AuGaGeTe4 in I-4, neutral tellurium-on-gold antisite, supercell of 35 atoms by LDA -> calculated energy separation between the highest filled and lowest empty states 0.000 eV
trigonal Cd1 Hg1 S1 Te1 in P3m1, neutral mercury vacancy (V_Hg), calculated in a cell of 36 atoms by TPSS -> calculated energy separation between the highest filled and lowest empty states 0.000 eV
InGaAs2 in P3m1, neutral Ga vacancy, 36-atom cell by PBE -> calculated energy separation between the highest filled and lowest empty states 0.000 eV
monoclinic In6 P5 Sb1 in Pm by PBEsol+D3 -> calculated energy separation between the highest filled and lowest empty states 0.000 eV
trigonal C3 Ge3 Si4 Sn2 in P3m1, nitrogen substitutional on carbon (N_C) (site 2 of 3), with 11.1% nitrogen by RPBE -> calculated energy separation between the highest filled and lowest empty states 0.000 eV
trigonal bismuth monotelluride in P-3m1 by HSE06@PBE -> calculated energy separation between the highest filled and lowest empty states 0.150 eV
rhombohedral Al3 In1 O6 in R3, nitrogen substitutional on oxygen (N_O) (3-fold site), with 16.7% nitrogen by PBE0 -> calculated energy separation between the highest filled and lowest empty states 3.259 eV, total spin moment ms of the cell 1 μB, maximum spin magnetic moment on a single atom 0.560 μB
tetragonal indium monotelluride in I4/mcm, zinc substitutional on indium (Zn_In) (4-fold site), with 6.25% zinc by PBEsol -> calculated energy separation between the highest filled and lowest empty states 0.000 eV
In3GaSe3S in P3m1, Cd substituting for Ga, 1 in 4 by vdW-DF-C09 -> calculated energy separation between the highest filled and lowest empty states 0.000 eV
Bi3 S6 Sb1, neutral bismuth vacancy (V_Bi) (site 3 of 3) in a sheet, calculated in a cell of 30 atoms by PBE (remark: doubtful) -> calculated energy separation between the highest filled and lowest empty states 0.000 eV
triclinic Ge1 Si1 Sn1 in P1, antimony substitutional on tin (Sb_Sn) (next to 3 Ge and 1 Si), on 1 of 8 sublattice sites by WC -> calculated energy separation between the highest filled and lowest empty states 0.000 eV
triclinic Cd2 Ge1 O8 Sn2 in P-1, chromium substitutional on tin (Cr_Sn), on 1 of 4 sublattice sites by HSE06 -> calculated energy separation between the highest filled and lowest empty states 2.189 eV, total spin moment ms of the cell 2 μB, maximum spin magnetic moment on a single atom 2.163 μB
Sn2PbSeTe2 in P3m1, neutral Pb-on-Sn antisite (next to 6 Te), 24-atom cell by PBEsol -> calculated energy separation between the highest filled and lowest empty states 0.105 eV
orthorhombic Si1 Sn1 in Imm2, neutral antisite silicon on the tin sublattice (Si_Sn) (site 2 of 3), calculated in a cell of 30 atoms by r²SCAN+SOC -> calculated energy separation between the highest filled and lowest empty states 0.038 eV
Mg3Sb2 in P-3m1, Sn substituting for Sb, 1 in 12 by PBEsol -> calculated energy separation between the highest filled and lowest empty states 0.000 eV
orthorhombic Al1 As2 Ga3 Sb2 in Pmm2, germanium substitutional on arsenic (Ge_As) (next to 1 Al and 3 Ga), with 12.5% germanium by LDA -> calculated energy separation between the highest filled and lowest empty states 0.000 eV
monoclinic As4 In5 P1 in Cm, selenium substitutional on arsenic (Se_As) (site 1 of 4), on 1 of 12 sublattice sites by LDA -> calculated energy separation between the highest filled and lowest empty states 0.000 eV
trigonal Cl1 Sb1 Sr2 in P3m1, neutral antimony vacancy (V_Sb), calculated in a cell of 36 atoms by HSE06 -> calculated energy separation between the highest filled and lowest empty states 0.684 eV, total spin moment ms of the cell 1 μB, maximum spin magnetic moment on a single atom 0.020 μB
tetragonal niobium(V) oxychloride in P-42_1m, nitrogen substitutional on oxygen (N_O), with 25% nitrogen by r²SCAN+D3(BJ) -> calculated energy separation between the highest filled and lowest empty states 0.000 eV
trigonal Cd2 S3 Sn1 in P-3m1, neutral antisite cadmium on the tin sublattice (Cd_Sn), calculated in a cell of 24 atoms by WC -> calculated energy separation between the highest filled and lowest empty states 0.000 eV
CaF2 in I4/mmm, neutral Cu interstitial, under +1% of biaxial strain in the (001) plane, 24-atom cell by HSE06+D3(BJ) -> calculated energy separation between the highest filled and lowest empty states 1.367 eV, total spin moment ms of the cell 1 μB, maximum spin magnetic moment on a single atom 0.355 μB
trigonal Al2 Ga1 N3 in P-3m1, neutral antisite aluminum on the nitrogen sublattice (Al_N) (next to 6 Al), calculated in a cell of 24 atoms by HSE06 -> calculated energy separation between the highest filled and lowest empty states 0.000 eV
cubic Cu2 Ni1 in Fm-3m by PBEsol -> calculated energy separation between the highest filled and lowest empty states 0.000 eV
InGaSb2 in P1, Hg substituting for In (site 1 of 3), 1 in 6 by r2SCAN -> calculated energy separation between the highest filled and lowest empty states 0.000 eV
orthorhombic Ge1 Si2 Sn1 in Pmm2, neutral germanium interstitial (Ge_i), calculated in a cell of 32 atoms by PBEsol -> calculated energy separation between the highest filled and lowest empty states 0.000 eV
cubic Si7 Sn1 in P-43m by LDA -> calculated energy separation between the highest filled and lowest empty states 0.121 eV
monoclinic copper germanium selenide in Cc, neutral selenium vacancy (V_Se) (site 3 of 3), calculated in a cell of 36 atoms by r2SCAN -> calculated energy separation between the highest filled and lowest empty states 0.151 eV
rhombohedral As1 Ga4 P2 Sb1 in R3m, tin substitutional on antimony (Sn_Sb), on 1 of 4 sublattice sites by PBEsol (remark: doubtful: the moment doesn't fit the electron count, so bands are partly filled on this k-mesh) -> calculated energy separation between the highest filled and lowest empty states 0.000 eV
wurtzite InN in P63mc, Sn substituting for In, 12.5% Sn by PBE -> calculated energy separation between the highest filled and lowest empty states 0.000 eV
trigonal Ge1 Si1 in P-3m1, neutral germanium vacancy (V_Ge) (next to 1 Ge and 3 Si), biaxially strained by -1.2% in the (0001) plane, cell of 32 atoms by PBEsol0 -> calculated energy separation between the highest filled and lowest empty states 0.000 eV, maximum spin magnetic moment on a single atom 0.000 μB
In3Al2As2Sb3 in Imm2, neutral Sb-on-In antisite (site 2 of 3), 30-atom cell by optB88-vdW (remark: doubtful) -> calculated energy separation between the highest filled and lowest empty states 0.099 eV
B3Al3P5As in Pmm2, neutral P vacancy (site 2 of 3), 24-atom cell by B3LYP -> calculated energy separation between the highest filled and lowest empty states 0.000 eV, total spin moment ms of the cell 1 μB, maximum spin magnetic moment on a single atom 0.149 μB